1. HgPd2 [I4/mmm, #139]: r2SCAN+rVV10 ρ_calc 13.98 g/cm³, E_coh per atom 3.40 eV atom⁻¹, density of states at the Fermi level 0.30 per eV per atom
2. ZnBaO2 [P3_121, #152]: PBE ρ_calc 5.64 g/cm³, E_compound − E_competing phases -16 meV/atom, E_coh per atom 4.34 eV atom⁻¹
3. AcCa2SbO6 [Pc, #7]: r²SCAN ρ_calc 6.22 g/cm³, E_coh per atom 5.64 eV atom⁻¹
4. CaB2C6 [P6/mmm, #191]: r²SCAN ρ_calc 2.15 g/cm³, E_compound − E_competing phases 34 meV/atom, E_coh per atom 6.90 eV atom⁻¹, density of states at the Fermi level 0.04 per eV per atom